Simulation summary

A neutral cadmium-site vacancy in tetragonal Pb<sub>2</sub>CdSnTe<sub>4</sub> (P4mm) (32-atom simulation cell) was studied in HSE06, where its electronic density of states near the Fermi level (within about 0.4 eV) equals 0.345 states/eV per atom.